Simulation summary

V_O at the 180° (100) DW in polar o-phase HfO2 (Pca2_1) (with the tetragonal pattern kept and the polar layers in register, charge 0, defect at (0.25, 0.25, 0.25) of the non-polar parent's cell, 4-fold O site, one defect per 51 Å² of wall, wall moving with oxygen staying in its cation tetrahedron) was studied in r²SCAN on r²SCAN+rVV10 geometries (remark: not checked against measurements; depends on the cell's width), where its intrinsic domain-wall motion barrier (no defect) for the same wall area equals 0.321 eV.
Within HSE06 on r²SCAN+rVV10 geometries, yttrium substituted on the hafnium site at the 180° domain wall on (010) in ferroelectric Pca2_1 HfO2 (with the tetragonal pattern reversed and the polar layers in register, which is locally Pbca, charge -1, defect at (0, 0, 0) of the non-polar parent's cell, one defect per 53 Å² of wall, wall moving with oxygen crossing the cation plane) (remark: not checked against measurements) is found to have an intrinsic domain-wall motion barrier (no defect) for the same wall area of 0.930 eV.